| crystal | space group | system | functional | remark | result |
|---|---|---|---|---|---|
| Ti₂WCo | Cmmm | - | vdW-DF2 | - | density of states within about 0.4 eV of the Fermi level 0.979 states/eV per atom; spin polarisation near the Fermi level 0.49 %; shear modulus (Hill average) 55.16 GPa; Young's modulus (Hill average) 148.1 GPa; largest spin moment on one atom 0.491 μB; Poisson's ratio (Hill average) 0.343 |
| PtSeTe | C2/m | indium replacing platinum (next to 6 Se), 12.5% In substitution | rev-vdW-DF2 | - | density of states within about 0.4 eV of the Fermi level 0.311 states/eV per atom |
| Ti5Ga2C3 | R-3m | - | r²SCAN | - | density of states within about 0.4 eV of the Fermi level 0.317 states/eV per atom |
| TiWRu₃Co₃ | P4̄m2 | neutral cobalt-on-ruthenium antisite defect (next to 6 Co, 2 Ru, 2 Ti and 2 W), 32 atoms per supercell | HSEsol | - | density of states within about 0.4 eV of the Fermi level 0.642 states/eV per atom |
| AuCuNi₃Sn₂ | P1 | neutral tin-on-gold antisite defect, 35 atoms per supercell | optB88-vdW | - | density of states within about 0.4 eV of the Fermi level 0.652 states/eV per atom |
| YRh₂PtB | P2/m | - | r2SCAN+SOC | - | density of states within about 0.4 eV of the Fermi level 0.130 states/eV per atom |
| Ca3Ni4Cu4 | I-42m | Fe substituting for Cu, 1 in 12 | HSE06 | - | density of states within about 0.4 eV of the Fermi level 0.281 states/eV per atom; spin polarisation near the Fermi level -7.66 %; net spin moment of the cell 5.245 μB; largest spin moment on one atom 3.252 μB |
| SrRhZn | Pnma | - | PBEsol | - | density of states within about 0.4 eV of the Fermi level 0.483 states/eV per atom; shear modulus (Hill average) 29.01 GPa; Young's modulus (Hill average) 76.75 GPa; Poisson's ratio (Hill average) 0.323; longitudinal speed of sound in a polycrystal 4.002 km/s; transverse speed of sound in a polycrystal 2.047 km/s |
| monoclinic Pt₃Si | - | nickel replacing platinum (site 1 of 3), 1/24 substitution | r²SCAN | - | density of states within about 0.4 eV of the Fermi level 0.325 states/eV per atom |
| SrZrCu₁₀ | Pmmm | neutral missing copper atom (site 2 of 5), 24 atoms per supercell | PBEsol | - | density of states within about 0.4 eV of the Fermi level 0.551 states/eV per atom |
| WP2 | Cmc21 | Cr substituting for W, 1 in 12 | r²SCAN | - | density of states within about 0.4 eV of the Fermi level 0.177 states/eV per atom |
| Ti₃Nb₂C₄ | C2/m | silicon replacing carbon (next to 1 Nb and 5 Ti), 1/12 substitution | HLE17 | - | density of states within about 0.4 eV of the Fermi level 0.426 states/eV per atom |
| MgLi₃ | Pm3̄m | - | PBEsol+D3(BJ) | - | density of states within about 0.4 eV of the Fermi level 0.431 states/eV per atom |
| RuCu2Al6 | P-3m1 | Zn substituting for Cu, 1 in 8 | HSE06 | - | density of states within about 0.4 eV of the Fermi level 0.299 states/eV per atom |
| Sr₂Ni₂As₂N | C2/m | - | HISS | - | density of states within about 0.4 eV of the Fermi level 0.383 states/eV per atom |
| ordered ZrS₀.₅Se₁.₂₅Te₀.₂₅ | P3m1 | oxygen replacing sulfur (site 1 of 2), 1/6 substitution | HSE06+D3(BJ) | doubtful | density of states within about 0.4 eV of the Fermi level 0.120 states/eV per atom |
| SrMg8Zn4 | C2/m | neutral Zn-on-Mg antisite (12-fold site), 26-atom cell | r2SCAN+D3(BJ) | doubtful | density of states within about 0.4 eV of the Fermi level 0.347 states/eV per atom |
| Fe5Pt4Ni7 | Pmmm | - | PBEsol | - | density of states within about 0.4 eV of the Fermi level 0.903 states/eV per atom; spin polarisation near the Fermi level -46.08 %; shear modulus (Hill average) 109.0 GPa; Young's modulus (Hill average) 282.5 GPa; largest spin moment on one atom 3.016 μB; Poisson's ratio (Hill average) 0.296 |
| La₂RuN₃ | Immm | - | r2SCAN+SOC | - | density of states within about 0.4 eV of the Fermi level 0.646 states/eV per atom |
| SrNiGe₂ | P2/m | - | vdW-DF3-opt2 | - | density of states within about 0.4 eV of the Fermi level 0.516 states/eV per atom |
| ZrTa₂Si₂ | P4/mbm | titanium replacing zirconium, 1/6 substitution | HSE06 | - | density of states within about 0.4 eV of the Fermi level 0.227 states/eV per atom |
| NbWS3Se | P3m1 | neutral S vacancy (site 1 of 6), 48-atom cell | HSE06 | - | density of states within about 0.4 eV of the Fermi level 0.337 states/eV per atom |
| ScZrIr₂ | P4/mmm | - | HSE06 | - | density of states within about 0.4 eV of the Fermi level 0.396 states/eV per atom |
| Ti₄RuAlN₂ | P6̄m2 | tin replacing ruthenium, 1/4 substitution | r²SCAN | - | density of states within about 0.4 eV of the Fermi level 0.503 states/eV per atom |